| crystal | space group | case | theory | remark | result |
|---|---|---|---|---|---|
| orthorhombic BaPtZn3 (110) | Cmc2_1 | slab thickness = 8.1 Å | MS-PBEl | doubtful | density of states within about 0.2 eV of the Fermi level 0.321 states/eV per atom |
| tetragonal ScPd4As2 (001) | P4_2/mnm | slab thickness = 4.0 Å | LDA | - | density of states within about 0.2 eV of the Fermi level 0.903 states/eV per atom |
| RuCuAl3 | I4mm | (110) surface, 4.4 Å film | r2SCAN+rVV10 | doubtful | density of states within about 0.2 eV of the Fermi level 0.461 states/eV per atom |
| hexagonal Ti6InSb2 (10-10) | P-62m | slab thickness = 18.8 Å | GGA-PBEsol | - | density of states within about 0.2 eV of the Fermi level 1.057 states/eV per atom |
| tetragonal YPt2GaSi (100) | P4/nmm | slab thickness = 4.1 Å | GGA-PBEsol | - | density of states within about 0.2 eV of the Fermi level 0.540 states/eV per atom |
| orthorhombic Y2GaSi2 (100) | Immm | slab thickness = 6.0 Å | HISS | - | density of states within about 0.2 eV of the Fermi level 0.542 states/eV per atom |
| tetragonal Au5Ag4Ge (101) | P4/mmm | slab thickness = 8.6 Å | r2SCAN+SOC | - | density of states within about 0.2 eV of the Fermi level 0.323 states/eV per atom |
| monoclinic MoAs2 (110) | C2/m | slab thickness = 9.1 Å | r²SCAN | - | density of states within about 0.2 eV of the Fermi level 0.578 states/eV per atom |
| monoclinic TiAlNb2C4 (010) | C2/m | slab thickness = 7.7 Å | r2SCAN+SOC | - | density of states within about 0.2 eV of the Fermi level 0.314 states/eV per atom |
| rhombohedral Zr2GaC (11-20) | R3m | slab thickness = 9.9 Å | GGA-PBEsol | - | density of states within about 0.2 eV of the Fermi level 0.570 states/eV per atom |
| NbRu3 | - | (0001)-cut slab, approximately 9 Å thick | LDA (VWN) | - | density of states within about 0.2 eV of the Fermi level 0.971 states/eV per atom |
| tetragonal Ti2Nb (001) | I4/mmm | slab thickness = 4.4 Å | HSE06 | - | density of states within about 0.2 eV of the Fermi level 1.368 states/eV per atom |
| tetragonal Y4CS3 (100) | I4/mmm | slab thickness = 5.4 Å | GGA-PBEsol | - | density of states within about 0.2 eV of the Fermi level 0.384 states/eV per atom |
| trigonal SbSe2 | P-3m1 | free-standing 2D crystal, 2L | HSE06+D3(BJ) | - | density of states within about 0.2 eV of the Fermi level 0.453 states/eV per atom |
| trigonal Nb2CuCS2 (11-20) | P3m1 | slab thickness = 5.0 Å | GGA-PBEsol | - | density of states within about 0.2 eV of the Fermi level 0.275 states/eV per atom |
| tetragonal PdFeOTe (101) | P4/nmm | slab thickness = 7.0 Å | r²SCAN | doubtful: this method may have relaxed the cell to another structure than the given one | density of states within about 0.2 eV of the Fermi level 0.415 states/eV per atom; spin polarisation near the Fermi level -22.99 %; largest spin moment on one atom 3.655 μB |